Simulation summary

Q: What does r2SCAN with HSE06's shift give for non-crystalline ZnInSnOx (Zn:In:Sn = 61:30:9) (remark: a learned potential made the glass)?
A: The RI at 633 nm is 2.150.

Q: What does r2SCAN with HSE06's shift give for non-crystalline Zn0.62Ga0.38O1.19 (remark: a learned potential made the glass)?
A: The RI at 633 nm is 1.965.

Q: What does r2SCAN with HSE06's shift give for non-crystalline B0.42N0.36C0.22 (mass density 3.137 g cm⁻³) (remark: a learned potential made the glass; this method failed a lab check: refractive index)?
A: The RI at 633 nm is 2.514.

Task: estimate the r2SCAN with HSE06's shift result for non-crystalline silicon-carbon-nitrogen-hydrogen (24 at.% Si, 23 at.% C, 11 at.% N and 42 at.% H, mass density 2.406 g cm⁻³) (remark: a learned potential made the glass; this method failed a lab check: refractive index).
Answer: RI at 633 nm 2.220

Q: What does r2SCAN with HSE06's shift give for non-crystalline B-Si-N-C (22 at.% Si, 18 at.% N and 6 at.% C, balance B, mass density 2.317 g cm⁻³) (remark: a learned potential made the glass; this method failed a lab check: refractive index)?
A: The RI at 633 nm is 2.854.

Q: What does r2SCAN with HSE06's shift give for non-crystalline ZnInGaOx (Zn:In:Ga = 65:25:10) (remark: a learned potential made the glass)?
A: The RI at 633 nm is 2.098.

Q: What does r2SCAN with HSE06's shift give for non-crystalline Ga0.83Hf0.17O1.58 (remark: a learned potential made the glass)?
A: The RI at 633 nm is 1.912.

Q: What does r2SCAN with HSE06's shift give for amorphous H50B20N18C12 at 2.376 g/cm³ (remark: a learned potential made the glass; this method failed a lab check: refractive index)?
A: The RI at 633 nm is 2.109.

Task: estimate the r2SCAN with HSE06's shift result for non-crystalline ZnInOx (Zn:In = 66:34) (remark: a learned potential made the glass).
Answer: RI at 633 nm 2.172

Q: What does r2SCAN with HSE06's shift give for non-crystalline silicon-carbon-nitrogen-hydrogen (15 at.% Si, 23 at.% C, 20 at.% N and 42 at.% H, mass density 2.469 g cm⁻³) (remark: a learned potential made the glass; this method failed a lab check: refractive index)?
A: The RI at 633 nm is 1.988.

Task: estimate the r2SCAN with HSE06's shift result for non-crystalline silicon-carbon-nitrogen-hydrogen (15 at.% Si, 15 at.% C, 20 at.% N and 50 at.% H, mass density 2.302 g cm⁻³) (remark: a learned potential made the glass; this method failed a lab check: refractive index).
Answer: RI at 633 nm 1.929

Task: estimate the r2SCAN with HSE06's shift result for non-crystalline B0.45N0.45C0.1 (mass density 1.925 g cm⁻³) (remark: a learned potential made the glass; this method failed a lab check: refractive index).
Answer: RI at 633 nm 1.906

Task: estimate the r2SCAN with HSE06's shift result for non-crystalline N-Si-B (30 at.% Si and 15 at.% B, balance N, mass density 2.854 g cm⁻³) (remark: a learned potential made the glass; this method failed a lab check: refractive index).
Answer: RI at 633 nm 2.053

Q: What does r2SCAN with HSE06's shift give for amorphous Zn56Sn44 oxide (remark: a learned potential made the glass)?
A: The RI at 633 nm is 2.076.

Task: estimate the r2SCAN with HSE06's shift result for amorphous Si52La35Al13 oxide (remark: a learned potential made the glass).
Answer: RI at 633 nm 1.738

Q: What does r2SCAN with HSE06's shift give for non-crystalline C-Si (5 at.% Si, balance C, mass density 3.483 g cm⁻³) (remark: a learned potential made the glass; this method failed a lab check: refractive index)?
A: The RI at 633 nm is 2.781.

Q: What does r2SCAN with HSE06's shift give for non-crystalline Zn0.7W0.2Mg0.1O1.4 (remark: a learned potential made the glass)?
A: The RI at 633 nm is 2.013.

Q: What does r2SCAN with HSE06's shift give for non-crystalline ZnGaInOx (Zn:Ga:In = 71:15:14) (remark: a learned potential made the glass)?
A: The RI at 633 nm is 2.060.

Task: estimate the r2SCAN with HSE06's shift result for non-crystalline B0.55C0.35N0.1 (mass density 3.082 g cm⁻³) (remark: a learned potential made the glass; this method failed a lab check: refractive index).
Answer: RI at 633 nm 3.330

Task: estimate the r2SCAN with HSE06's shift result for amorphous Zn52Ga21W20Si7 oxide (remark: a learned potential made the glass).
Answer: RI at 633 nm 1.871

Task: estimate the r2SCAN with HSE06's shift result for non-crystalline boron-carbon-nitrogen-hydrogen (19 at.% B, 20 at.% C, 16 at.% N and 45 at.% H, mass density 1.889 g cm⁻³) (remark: a learned potential made the glass; this method failed a lab check: refractive index).
Answer: RI at 633 nm 1.997

Task: estimate the r2SCAN with HSE06's shift result for non-crystalline boron-nitrogen-hydrogen (38 at.% B, 38 at.% N and 24 at.% H, mass density 3.210 g cm⁻³) (remark: a learned potential made the glass; this method failed a lab check: refractive index).
Answer: RI at 633 nm 2.195

Q: What does r2SCAN with HSE06's shift give for non-crystalline SnInOx (Sn:In = 64:36) (remark: a learned potential made the glass)?
A: The RI at 633 nm is 2.093.

Q: What does r2SCAN with HSE06's shift give for non-crystalline Zn0.56In0.28Sn0.11Al0.05O1.28 (remark: a learned potential made the glass)?
A: The RI at 633 nm is 2.078.